Si(100)(2×1)-F, one F atop each dimer atom, etch step F2(g) → F (on a further Si) + F (on its neighbour Si and the site's own Si), with the surface's Si-Si (the named bond) parted (the first reaction of F2 near the Si-Si back bond of (*Si)2(*SiF)SiF), 1.18 nm² slab cell by r2SCAN+rVV10 (remark: not checked against measurements) → reactant adsorption energy before reaction (negative means binding) -0.23 eV, reaction energy with the separated reactants as the zero of energy -5.90 eV
fluorine-covered α-cristobalite SiO2(101) at 4.9 F atoms/nm², etch step (*O)2SiF2 + COF2(g) → (*O)SiF3 + *OCOF (COF2 breaking the Si-O back bond; once the site has reacted with 1 HF), A_cell = 1.63 nm² by HSE06-D3(BJ)//r2SCAN+rVV10 with a ωB97M-V cluster correction (remark: not checked against measurements) → E_ads of the reactant (negative if bound) -0.22 eV, product energy minus the sum of the isolated reactant energies -0.07 eV